Simulation summary

Mg2SnGeO6 in R3 by LDA -> hole effective mass (harmonic mean over directions) 1.870 m_e, energy of mixing ΔE_mix (reference states: MgGeO₃ and MgSnO₃, both in space group R3̄) 11.21 meV atom⁻¹
LaHgO6I in P312 by GGA-PBEsol -> hole effective mass (harmonic mean over directions) 3.497 m_e, polycrystalline shear modulus in the Voigt-Reuss-Hill approximation 33.97 GPa, Young's modulus (Voigt–Reuss–Hill average) 92.84 GPa, elastic stiffness constant C11 188.7 GPa, elastic stiffness constant C12 132.6 GPa
Cs₂SiAsP in Ima2 by r2SCAN+D4 -> hole effective mass (harmonic mean over directions) 0.788 m_e
Au2TiF6 in P-31m by GGA-PBEsol (remark: doubtful) -> hole effective mass (harmonic mean over directions) 2.542 m_e